TlScTe2 in #166, temperature: 600, bands: hse06, carriers: electrons, doping: 19 by derived from strained cells' stresses (r²SCAN+rVV10) => longitudinal sound velocity 3.2 km s⁻¹